Simulation summary

formula & symmetry & case & method & result \\
\hline
SrPd$_{2}$In & Pmma & -1% isotropic strain within the (001) plane & rMS-RPBEl & theoretical band gap 0.00 eV \\
MnPt$_{5}$Zn$_{4}$ & P4/mmm & - & DFT-PBEsol & elastic stiffness c44 93.57 GPa; Poisson's ratio (Voigt–Reuss–Hill average) 0.337; longitudinal acoustic velocity (polycrystalline average) 4.429 km s⁻¹; aggregate shear-wave velocity V$_{S}$ 2.197 km s⁻¹; Θ$_{D}$ (elastic) 304.3 K \\
SrAgO$_{2}$ & P4/mmm & - & DFT-r2SCAN & D(E) averaged from about 0.2 eV below to about 0.2 eV above E$_{F}$ 0.152 states/eV per atom; mean carrier speed at the Fermi energy 8.435 10⁵ m/s; polycrystalline shear modulus in the Voigt-Reuss-Hill approximation 53.47 GPa; modulus of elasticity (Hill average) 137.2 GPa; elastic stiffness c11 276.9 GPa; elastic stiffness c12 112.4 GPa \\
RbAlP & C2/m & - & PET-MAD-S 1.6 (machine-learned potential) & E$_{form}$ -0.59 eV per atom \\